Formula; Space group; Case; Theory; Cell volume per atom [Å³/atom]
SbBr4Cl5; P-1; -; optB86b-vdW; 32.3
Zn10W3O16; P3; no spin; r²SCAN; 12.5
In3O4; R3m; -; r²SCAN; 15.6
Al7B16; P6/mmm; no spin; r²SCAN; 8.6